Simulation summary

[PET-OMat-S (machine-learned potential)] trigonal Be1 S1 Se2 Zn2 (P3m1, trigonal): VRH shear modulus G = 31.73 GPa, Young's modulus E in the Hill approximation = 81.70 GPa, elastic stiffness coefficient c11 = 105.8 GPa, elastic stiffness coefficient c12 = 43.46 GPa, elastic stiffness coefficient c13 = 36.19 GPa, elastic stiffness coefficient c33 = 135.4 GPa
[PET-OMat-S (machine-learned potential)] FeCoB2 (Amm2): VRH shear modulus G = 144.6 GPa, Young's modulus E in the Hill approximation = 370.3 GPa
[MACE-MPA-0 (machine-learned potential)] rhombohedral Al1 Ga1 In1 O6 Sc1 (R3, rhombohedral): VRH shear modulus G = 83.10 GPa, Young's modulus E in the Hill approximation = 216.5 GPa, elastic stiffness coefficient c11 = 314.5 GPa, elastic stiffness coefficient c12 = 142.7 GPa, elastic stiffness coefficient c13 = 111.0 GPa, elastic stiffness coefficient c33 = 293.1 GPa
[PET-MAD-S 1.6 (machine-learned potential)] CsW2N6 (Fd-3m): VRH shear modulus G = 18.44 GPa, Young's modulus E in the Hill approximation = 51.98 GPa, elastic stiffness coefficient c11 = 110.2 GPa, elastic stiffness coefficient c12 = 88.89 GPa, elastic stiffness coefficient c44 = 26.64 GPa